HSE06 predicts that O_i near the a-HfO2/a-InGa3Zn2O8 interface (2.5 Å into the amorphous HfO2 from interface 1, bonded to 2 Hf + 1 O at charge +2, bonded to 3 Hf + 1 Zn at charge -2) (remark: one site in one model; a metastable level; the defect moves or rebonds away from this site; this method missed its lab check) has a vertical charge transition level above the VBM of amorphous InGa3Zn2O8 (charge +1 → 0) of 2.65 eV, a reorganisation energy released in charge state 0 after vertical charge transition from +1 of 1.55 eV and a ΔQ between the relaxed geometries of charge states +1 and 0 of 4.4 amu^½ Å.